Calculated properties

| compound | symmetry | case | functional | remark | A_iso(²⁵Mg) [MHz] | b(²⁵Mg) = (A∥ − a)/2 [MHz] |
|---|---|---|---|---|---|---|
| magnesia | Fm-3m, No. 225 | scandium-hydrogen pair (Sc(Mg)–H(i)), charge +1, spin 1/2, about C3v symmetry, nucleus: Mg with 6 O at 2.06 to 2.14 Å, 3.62 Å from the atom with the most spin, mean of 6 alike | HSE06 | this charge is never the stable one; the isotropic part lacks core polarization | -0.73 | -0.14 |